| compound | space group | theory | remark | result |
|---|---|---|---|---|
| PIO₄ | I-4, #82 | AFQMC on cohesion (against r²SCAN) | - | change in cohesive energy on going from DFT to auxiliary-field QMC -0.02 eV/atom |
| Cr₂Co₄P₃ | P-6, #174 | r²SCAN | the magnetic order is undecided | magnetic moment 0.31 μB/atom |
| Ca₂Ag(PO₄)₂ | P-1, #2 | r²SCAN | - | cell volume per atom 13.4 A^3/atom |
| (116)-oriented BaCdInBi₂ surface | I-4m2, #119 | r²SCAN+rVV10 | - | workfunction 3.48 eV |